* BaPdCuSi (R3m): HSE06 (remark: doubtful: it includes the strain energy of another functional's geometry) formation energy -0.54 eV/atom
* TaO (P4/nmm): MN12-SX calculated bandgap 0.00 eV
* HfOI$_2$ (Cm): r²SCAN+D3(BJ) V/N 24.0 A^3/atom
* CaPt$_2$BP (I4mm): r²SCAN calculated density 10.57 g/cc, mean nearest-neighbour distance 2.298 Å, lattice parameter a 3.954 Å, c 9.485 Å, mean bond length between the Pt site and its 4 nearest neighbours 2.421 Å
* PtPdSe$_4$ (C2/m), (100) in-plane biaxial strain of +1.5%, no out-of-plane cell relaxation: HSE06+D3(BJ) density of electronic states g(E) within roughly 0.2 eV on either side of the Fermi level 0.223 states/eV per atom, strain energy per atom 7.033 meV/atom, average in-plane normal stress (+ tensile, − compressive) 3.858 GPa
* K$_2$PbSe$_2$O$_8$ (R$\bar{3}$m), biaxial ε$_∥$ = -2.4%, (11$\bar{2}$0) plane: HSE06 calculated bandgap 5.23 eV
* Sc$_3$Se$_2$S$_2$ (C2/m), biaxial ε$_∥$ = +2%, (001) plane: r²SCAN lattice parameter a 12.59 Å, unit-cell parameter b 3.797 Å, c 6.511 Å, calculated density 3.859 g/cc, mean nearest-neighbour distance 2.641 Å, shortest S–neighbor distance in the first coordination shell 2.622 Å
* V$_2$CuSi (P4/mmm): r²SCAN density of electronic states g(E) within roughly 0.2 eV on either side of the Fermi level 0.528 states/eV per atom, direction-averaged Drude plasma frequency 4.822 eV, in-plane Drude plasma frequency 5.080 eV, ħω_p,c 4.261 eV, ρ$_{0λ}$ averaged over transport directions 10.59 10⁻¹⁶ Ω m², basal-plane ρλ 9.746 10⁻¹⁶ Ω m²